Simulation summary

Fe8N (I4/mmm), (101) surface, 12.4 Å film
functional: HSE06
near-Fermi-level density of states (DOS, window half-width ≈ 0.2 eV): 0.354 states/eV per atom
degree of spin polarisation around EF: -36.07 %
largest on-site spin moment: 3.178 μB

Ge3SiC (No. 8), Al replacing Si (AlSi) (next to 1 C), 7.14% Al doping
functional: GFN1-xTB (tight binding)
near-Fermi-level density of states (DOS, window half-width ≈ 0.4 eV): 0.086 states/eV per atom

Ba2MgZn3Si4 (P-4m2), Sr substituting for Ba, 1 in 8
functional: HSE06
near-Fermi-level density of states (DOS, window half-width ≈ 0.4 eV): 0.189 states/eV per atom

ordered PbS0.2Te0.8 (No. 166), (11-20) facet, thickness t = 6.7 Å
functional: r2SCAN
ionisation energy: 4.43 eV

CaMg6Y2 (No. 191)
functional: TM
near-Fermi-level density of states (DOS, window half-width ≈ 0.2 eV): 0.929 states/eV per atom

CoAsO4 (No. 12)
functional: rVV10
electron band mass: 1.03 mₑ

Ga3Al3N5As (No. 156), neutral F in an interstitial position (F_i), 48-site supercell, all Δμ = 0 relative to the elemental phases
functional: HSE06
remark: doubtful: it includes the strain energy of another functional's geometry
E_f: -3.71 eV

Hg2PoTe (No. 123), As replacing Po (AsPo), substitution level 1/8
functional: PET-MAD-S 1.6 (machine-learned potential)
substitution energy: 0.73 eV

Cu8GaAl2 (No. 2)
functional: PBEsol
remark: doubtful: it relaxed to a cell whose proportions differ from the given one's by over 8%
near-Fermi-level density of states (DOS, window half-width ≈ 0.4 eV): 0.276 states/eV per atom

Ti8FeCo7 (No. 65), mid pair
functional: r2SCAN
minimum distance between the two iron atoms: 4.224 Å

TiWP2 (No. 164), (11-20) facet, thickness t = 11.2 Å
functional: r2SCAN
surface energy γ: 1.89 J/m²

NiVO4 (No. 74)
functional: r2SCAN+rVV10
largest on-site spin moment: 0.880 μB

V5Ga3 (I-4m2)
functional: r2SCAN
near-Fermi-level density of states (DOS, window half-width ≈ 0.4 eV): 0.664 states/eV per atom

Ga2GeO5 (No. 58)
functional: LDA
remark: doubtful: it includes the strain energy of another functional's geometry
E_form: -2.02 eV/atom

Mg14NiSn (No. 38), neutral vacancy on the Mg sublattice (VMg) (site 4 of 7), supercell of 32 atoms
functional: WC
near-Fermi-level density of states (DOS, window half-width ≈ 0.4 eV): 0.404 states/eV per atom

BaGa2Al4 (Cmmm), (100) surface, 9.0 Å film
functional: MACE-MPA-0 (machine-learned potential)
surface energy γ: 0.58 J/m²